aqueous [Pt(CH3N5)(OH)4(H2O)] (octahedral, singlet, ligand bound by 1 ring N, protonated at ring N; ligand, in any protonation state: 5-aminotetrazolate) was studied in B3LYP-D4/C-PCM with no outer waters, where its distance from the Pt center to the ligand's coordinated ring nitrogen equals 2.057 angstrom, its shortest platinum–hydroxide bond length equals 1.965 angstrom, its max. platinum–hydroxide bond length r(Pt–OH) equals 2.030 angstrom and its bond length R(Pt–OH₂) equals 2.115 angstrom.